{"formula": "BaZnAs2", "sg": "Pnma", "xc": "r2SCAN+rVV10", "bulk modulus B [GPa]": 52}
{"formula": "PtTe16Zn15(110)", "sg": "I-42m, no. 121", "xc": "the study of adsorption in HSE06+D4 (starting from r2SCAN+rVV10's structures)", "ΔE_H* (HSE06+D4) [eV]": -0.25}